First-principles data

When YPtIn (P-62m) is calculated with r2SCAN, quasi-harmonic to first order, the mean linear thermal expansion coefficient at 300 K from r2SCAN is 11.7 ppm/K, the r2SCAN average linear TEC in the range 300–1000 K is 12.1 ppm/K, the Grüneisen γ (300 K, r²SCAN) is 1.99 and the (∂P/∂T)_V at 300 K (r2SCAN) is 3.77 MPa/K. We ran r2SCAN, quasi-harmonic to first order on LuScPtZn (P4/nmm) and found that its mean linear thermal expansion coefficient at 300 K from r2SCAN is 13.1 ppm/K, its r2SCAN average linear TEC in the range 300–1000 K is 13.5 ppm/K and its Grüneisen γ (300 K, r²SCAN) is 2.01. When Cd(OH)2 (Pmn2_1) is calculated with r2SCAN+D4, quasi-harmonic to first order, the mean linear thermal expansion coefficient at 300 K from r2SCAN is 15.5 ppm/K, the r2SCAN average linear TEC in the range 300–1000 K is 17.8 ppm/K, the Grüneisen γ (300 K, r²SCAN) is 1.08 and the (∂P/∂T)_V at 300 K (r2SCAN) is 2.87 MPa/K. We ran r2SCAN, quasi-harmonic to first order on LiCu2Ge (Fm-3m) and found that its mean linear thermal expansion coefficient at 300 K from r2SCAN is 23.3 ppm/K, its Grüneisen γ (300 K, r²SCAN) is 2.27 and its (∂P/∂T)_V at 300 K (r2SCAN) is 6.89 MPa/K.